Simulation summary

orthorhombic Hf4Ta3 [Imm2, No. 44], under 12 GPa pressure; LDA; computed band gap E_g: 0.0 eV
cubic As [Pm-3m, No. 221]; MS2 (remark: doubtful); density of states N(E) averaged over approximately E_F ± 0.2 eV: 0.434 states/eV per atom
trigonal ZnSiN2 [P3m1, No. 156]; SevenNet-l3i5 (machine-learned potential); minimum optical phonon frequency ω_min at the Γ point (imaginary modes negative): 165.8 cm^-1
In3GaSe4 [P3m1]; MACE-MPA-0+D3(BJ) (machine-learned potential); bulk modulus K: 31 GPa
SnGeO2, freestanding sheet, ε_xx = +2.4%, other strain components zero, x ∥ shortest lattice vector; WC; computed minimum direct band gap: 3.058 eV
HfPtS2Te2, freestanding sheet; GGA-PBEsol; density of states N(E) averaged over approximately E_F ± 0.2 eV: 0.305 states/eV per atom
tetragonal LaCu2Si2 [I4/mmm, No. 139], +3% [110] uniaxial strain; LDA; volume per atom: 17 Å³ per atom
hexagonal WPb2 [P6222, No. 180]; GGA-PBE; volume per atom: 23 Å³ per atom